Computed values

Q: What does r2SCAN+rVV10 give for AcHICl (space group R3m) (at T = 600 K)?
A: The median group velocity of heat-carrying phonons along the direction of lowest thermal conductivity is 1.1 km/s and the median lifetime of phonons carrying heat along the worst-conducting direction is 35 ps.

Q: What does DFT (r2SCAN) give for KSmF4 (potassium samarium fluoride) (space group Pnma) (at T = 300 K)?
A: The median group velocity of heat-carrying phonons along the direction of lowest thermal conductivity is 1.8 km/s and the median lifetime of phonons carrying heat along the worst-conducting direction is 12 ps.